Simulation summary

[DFT-HSE06] Co₂Rh₃PtNi₂ intermetallic (Cm) (remark: doubtful: it includes the strain energy of another functional's geometry): excess enthalpy over a mechanical mixture of Cm Co₅PtNi₂ and Cm Rh₅PtNi₂ = -81.85 meV per atom